Calculations on the reaction O-H* + HfCpCl3 → O-Hf(C5H5)Cl2* + HCl (HfCpCl3 = trichloro(cyclopentadienyl)hafnium) on methylated amorphous SiO2 as a model for SiOCH, with 2.8 Si–CH3 nm⁻² and 1.4 OH nm⁻² (1.45 nm² surface unit cell, gas-phase pressure of 10 Pa) with transition-state theory on optB88-vdW//r²SCAN+rVV10 (remark: not checked against measurements; one patch of a glass that a learned potential made; the slab may have a lower form) yield an Arrhenius activation energy for desorption of the gaseous product at 250 °C of 0.31 eV and a log10 of the rate coefficient for desorption of the gaseous product in s⁻¹ at 250 °C of 11.9.